Calculated properties

With RPBE on rev-vdW-DF2 geometries, we obtain for single Pt atom on freestanding pristine monolayer 1H-NbS2 (remark: the same calculation in r2SCAN+rVV10 missed its lab check) a binding energy (at its deepest site, against the free atom, positive if bound) of 3.23 eV and an energy relative to the free atom (at the transition state for passing through) of -1.06 eV.